Compound, Space group, Case, Method, Result
Al (aluminum), Fm3̄m, "substitutional Cu-Ti pair (both on Al sites), 108-site cell, d_pair = 2.91 Å, site-to-site distance 2.82 Å, 4 host neighbors in common", r2SCAN, change in relaxation volume upon pair formation 0.5 Å³; greatest distance moved by a host atom 0.06 angstrom; Bader charge on Cu -0.89 e; nearest Cu–Al separation 2.71 angstrom; off-center displacement of Cu 0.07 angstrom; Bader charge on Ti 0.92 e
Cu (copper), Fm3̄m, "substitutional Al-S pair (both on Cu sites), 108-site cell, d_pair = 3.72 Å, site-to-site distance 3.57 Å, 4 host neighbors in common", r2SCAN, change in relaxation volume upon pair formation 0.1 Å³; greatest distance moved by a host atom 0.05 angstrom; Bader charge on Al 1.73 e; nearest Al–Cu separation 2.53 angstrom; off-center displacement of Al 0.04 angstrom; Bader charge on S -0.75 e